First-principles data

- ZnHg3Te4 (space group #38), neutral Te monovacancy (VTe) (next to 4 Hg), simulation box of 32 atoms: PBEsol computed max. energy gap near E_F 0.361 eV, computed energy gap between occupied and unoccupied states 0.361 eV
- Sn6CuAu3Pd2 (space group #12): r²SCAN shortest interatomic contact 2.721 Å
- rock-salt hafnium nitride (space group #225), Sb incorporated on the Hf sublattice (SbHf), sublattice concentration 1/27: MACE-MPA-0 (machine-learned potential) ΔE_sub 7.40 eV
- Cd12Gd3La (space group #187): PBEsol volume 23.4 Å3/atom
- SnGaBa2As (space group #11), (100)-oriented surface, 22.6 Å slab: LDA computed band gap 0.00 eV
- SiSn (space group #199), (001)-oriented surface, 10.7 Å layer with hydrogen surface passivation: LDA (remark: doubtful: it includes the strain energy of another functional's geometry) surface energy referenced to the bulk and molecular H2 -0.037 J m⁻²
- Bi2Na5Cs (space group #156), (11-20)-oriented surface, 13.6 Å slab: LDA (remark: doubtful: it includes the strain energy of another functional's geometry) surface energy γ 0.40 J m⁻²
- Al5Ga (space group #164), Pb incorporated on the Ga sublattice (PbGa), sublattice concentration 1/4: PBEsol+D3(BJ) density of states within about 0.4 eV of the Fermi energy 0.421 states/eV per atom
- strontium orthostannate (space group #138): PBEsol+D3(BJ) (remark: doubtful: it includes the strain energy of another functional's geometry) formation energy per atom -2.63 eV per atom
- Hf3Zr3VBi2 (space group P31m), Ta substituting for Zr, 1 in 9: AM05 (remark: doubtful: the cells may differ in a second way, such as a distortion that only some of them made, so their differences needn't come from the stated change) density of states within about 0.4 eV of the Fermi energy 0.809 states/eV per atom
- beta-MoB (space group Cmcm): PET-OMat-S (machine-learned potential) formation energy per atom -0.50 eV per atom; vs measured: MoB (phase not stated): formation enthalpy = -88 kJ/mol, or -0.456 eV/atom
- ScNiAl (space group P-62m): MACE-MPA-0 (machine-learned potential) elastic stiffness c44 74.62 GPa, Poisson's ratio from the Hill-averaged bulk and shear moduli 0.333, longitudinal sound speed in the polycrystalline material 5.764 km s⁻¹, transverse wave speed c_T in a polycrystalline solid 2.885 km s⁻¹, Debye temperature from elastic constants 382.1 K